First-principles data

formula & symmetry & case & theory & work function [eV] \\
\hline
Pt$_{3}$Se$_{4}$Te$_{2}$ & No. 12 & (100) face, 13.4 Å film & PBEsol & 5.3 \\